Ti4AlSnC2 (space group P-6m2), (11-20) surface, 4.6 Å film | r2SCAN meta-GGA | work function: 3.6 eV
K4Ta3NbO12 (space group No. 229), substitutional vanadium on the Ta site, site fraction 1/6 | r2SCAN meta-GGA | lattice parameter a: 7.981 Å | average of the 6 shortest interatomic distances from the doping site: 1.950 Å | change in average atomic volume: -0.101 %
orthorhombic Ba2SiO4, substitutional B on the Si site, site fraction 1/4 | MS-PBEl | net spin magnetic moment per cell: 1 μ_B | maximum atom-resolved spin moment: 0.512 μ_B
CuBS2 (space group I-42d), Na substituting for Cu, 1 in 10 | r2SCAN meta-GGA | substitution energy: -0.5 eV
CaAgGe2 (space group No. 62) | MACE-MPA-0 (machine-learned potential) | bulk modulus B0: 50 GPa
SbFeO2F2 (space group C2/c), Ti substituting for Sb, 1 in 6 | r2SCAN meta-GGA | lattice parameter a: 11.93 Å | b-axis lattice constant: 5.023 Å | unit-cell parameter c: 5.477 Å | average of the 4 shortest interatomic distances from the doping site: 1.864 Å | change in average atomic volume: 0.451 %
TaAs (space group No. 109), substitutional Ag on the Ta site, site fraction 1/18 | r2SCAN meta-GGA | lattice parameter a: 3.456 Å | unit-cell parameter c: 11.73 Å | average of the 6 shortest interatomic distances from the doping site: 2.690 Å | change in average atomic volume: 0.859 %
rutile MoO2 | vdW-DF2 (remark: doubtful: it includes the strain energy of another functional's geometry) | formation energy from the elements: -2.1 eV per atom [lab value: formation enthalpy = -130 kcal/mol (tetragonal, TiO2 type, 298 K)]
Ti3ZnAl (space group No. 63) | DFT-LDA (remark: doubtful: it includes the strain energy of another functional's geometry) | formation energy from the elements: -0.3 eV per atom
Mn3Ir (space group No. 221) | AM05 | mean density of states in a window of roughly ±0.4 eV centred on EF: 1.721 states/eV per atom | spin polarisation of the electronic states near the Fermi level: 2.89 % | maximum atom-resolved spin moment: 3.106 μ_B [lab value: ordered moment = 2.6 μB (L12 (AuCu3 type), for Mn)]
TiTaNi2Al4 (space group No. 25) | HSE12 | calculated E_gap: 0.0 eV
Hf2Nb2CN3 (space group P2/m), (110) surface, 13.3 Å film | r2SCAN meta-GGA | average nearest-neighbor distance ⟨dNN⟩: 2.178 Å | slab thickness between the outermost nuclei: 12.19 Å | shortest interatomic distance: 2.104 Å
Ta13Cr3 (space group No. 38), neutral Cr vacancy (14-fold site), 32-atom supercell, Ta-rich conditions | r2SCAN meta-GGA | formation energy E_f: 3.1 eV
ZrAgPdSn (space group F-43m) | MACE-MPA-0 (machine-learned potential) | volume: 19 Å³/atom
Al3GaSe2S2Te2 (space group P1) | MS-PBEl | median ħω of optical transitions: 5.823 eV
Ta7W5 (space group No. 65), substitutional Mo on the W site (next to 7 Ta and 7 W), site fraction 1/10 | GGA-PBEsol | mean density of states in a window of roughly ±0.4 eV centred on EF: 0.803 states/eV per atom
CsLaTe2(11-20) slab (space group No. 166), 11.7 Å thick film | HSE06 hybrid DFT | calculated lowest direct bandgap: 2.046 eV
Y4Au4SiGe3 (space group Cm) | PET-OMAD-S (machine-learned potential) | bulk modulus B0: 99 GPa
Sc2BiSbTe6 (space group No. 6), sheet, 2 ML | SevenNet-0+D3(BJ) (machine-learned potential) | cleavage energy Ecl: 0.5 J/m2
Ta5WRu4(110) slab (space group No. 123), 9.0 Å thick film | HSE06 hybrid DFT (remark: doubtful: it includes the strain energy of another functional's geometry) | surface energy: 2.4 J/m2
Ca2TaPt3Ge4 (space group No. 115), neutral Pt vacancy (5-fold site), supercell size: 30 atoms | r2SCAN meta-GGA | mean density of states in a window of roughly ±0.4 eV centred on EF: 0.387 states/eV per atom
TaWSSe3 (space group No. 156), substitutional Ga on the W site (next to 6 Se), site fraction 1/6 | HSE06+D3(BJ) | substitution energy: 4.0 eV
MgI2 (space group No. 166) | HSE06+D3 | calculated E_gap: 4.5 eV
Ca3Cu4Ga4 (space group No. 217), substitutional Pt on the Cu site, site fraction 1/16 | HSE06 hybrid DFT | substitution energy: -1.7 eV
W8Ru (space group I4/mmm) | r2SCAN meta-GGA | lattice parameter a: 9.463 Å | unit-cell parameter c: 3.157 Å | mass per unit volume: 18.46 g/cm^3 | average nearest-neighbor distance ⟨dNN⟩: 2.718 Å | shortest interatomic distance: 2.707 Å
SrZnGa2(110) slab (space group No. 63), 8.5 Å thick film | GGA-PBEsol | surface energy: 0.8 J/m2
Sn3Ge7Si2 (space group No. 156), neutral Ge antisite on the Sn site (next to 1 Ge and 3 Sn), supercell size: 36 atoms | HSE06 hybrid DFT (remark: doubtful) | mean density of states in a window of roughly ±0.4 eV centred on EF: 0.066 states/eV per atom
Ti3Co2Si3 (space group No. 63) | MACE-MPA-0 (machine-learned potential) | volume: 14 Å³/atom
TaNb2 (space group I4/mmm), (001) surface, 9.8 Å film | rev-vdW-DF2 | work function: 3.8 eV
MnPd3 (space group No. 194), neutral O interstitial defect, 24-atom supercell, Mn-rich conditions | HSE06 hybrid DFT (remark: doubtful: it includes the strain energy of another functional's geometry) | formation energy E_f: 0.2 eV
Zr4CoNi (space group No. 67) | EAM (force field) | bulk modulus B0: 126 GPa
Mn5Si3 (space group No. 193), substitutional Fe on the Mn site (15-fold site), site fraction 1/20 | r2SCAN meta-GGA (remark: doubtful: it includes the strain energy of another functional's geometry) | substitution energy: 0.2 eV